First-principles data

AuSr₃N [Pm-3m] / r2SCAN+rVV10 / main component Vzz of the EFG tensor at Sr: -23.2 ×10²¹ V/m² / electric field gradient asymmetry η at the strontium nucleus: 0.00 / Sr quadrupolar coupling magnitude: 171 MHz / max. NQR freq. (Sr): 28.5 MHz / main component Vzz of the EFG tensor at Au: 0.00 ×10²¹ V/m² / main component Vzz of the EFG tensor at N: 0.00 ×10²¹ V/m²
CaAs₂O₆ [C2/c] / r²SCAN / main component Vzz of the EFG tensor at Ca: 1.76 ×10²¹ V/m² / electric field gradient asymmetry η at the calcium nucleus: 0.82 / Ca quadrupolar coupling magnitude: 1.74 MHz / max. NQR freq. (Ca): 0.345 MHz
Y₆GeS₄ [Cmcm] / r²SCAN / main component Vzz of the EFG tensor at Ge: -9.25 ×10²¹ V/m² / electric field gradient asymmetry η at the germanium nucleus: 0.85 / Ge quadrupolar coupling magnitude: 43.9 MHz / max. NQR freq. (Ge): 6.86 MHz
Ti8Nb2Rh [C2/m] / r²SCAN / main component Vzz of the EFG tensor at Nb: -3.28 ×10²¹ V/m² / electric field gradient asymmetry η at the niobium nucleus: 0.46 / Nb quadrupolar coupling magnitude: 25.4 MHz / max. NQR freq. (Nb): 4.16 MHz / main component Vzz of the EFG tensor at Rh: -3.18 ×10²¹ V/m² / electric field gradient asymmetry η at the rhodium nucleus: 0.92